{"compound": "rhombohedral V2GaC", "space_group": "#166", "method": "PBEsol", "elastic Debye temperature θD [K]": 565.2}